Simulation summary

Formula & Symmetry & System & Functional & out-of-plane displacement of outer copper atoms (positive away from the slab centre) [Å] \\
\hline
YCuOTe(001) slab & P4/nmm, no. 129 & outermost layer half a layer of Cu, subsurface Te & r2SCAN & -1.25 \\